Task: estimate the r2SCAN result for Ag8In2Ga (C2/m).
Answer: plasma frequency 7.04 eV, rms Fermi velocity 11.1 ×10⁵ m/s, resistivity times mean free path 11.5 ×10⁻¹⁶ Ω m², lowest plasma frequency 6.79 eV, highest plasma frequency 7.33 eV and resistivity times mean free path along best axis 10.8 ×10⁻¹⁶ Ω m²